Computed values

## β-MgCl2 (P-3m1)
r2SCAN+D3(BJ) results
remark: without LO-TO splitting
highest optical phonon frequency at Γ: 355 cm-1

## rhombohedral CrAlCl6 (R-3)
DFT (PBEsol) results
remark: without LO-TO splitting
highest optical phonon frequency at Γ: 331 cm-1